HfZnGa₂ (P4/mmm)
functional: optB88-vdW
electronic density of states near the Fermi level (within about 0.4 eV): 0.281 states/eV per atom

Sc₄RuInGa₂ (R3̄m)
functional: HSE06
electronic density of states near the Fermi level (within about 0.4 eV): 0.306 states/eV per atom